crystal, symmetry, functional, result, experiment
tetragonal MgAgTlF6, P4_2nm, HSE06, theoretical least direct gap 2.41 eV; theoretical band gap with spin-orbit coupling 2.14 eV; theoretical least direct gap with spin-orbit coupling 2.35 eV, -
MgPd3O6, Cmmm, GW (G0W0 from r²SCAN), theoretical least direct gap 1.07 eV; quasiparticle weight at valence top 0.69; quasiparticle weight at conduction bottom 0.72; theoretical band gap with spin-orbit coupling 1.06 eV; theoretical least direct gap with spin-orbit coupling 1.06 eV, -
VF5, P21, HSE06, theoretical least direct gap 4.93 eV; theoretical band gap with spin-orbit coupling 4.92 eV, -
C40 CrSi2, P6222, GW (G0W0 from r²SCAN), theoretical least direct gap 0.75 eV; quasiparticle weight at valence top 0.71; quasiparticle weight at conduction bottom 0.71, smallest direct gap 0.67 eV (optical absorption)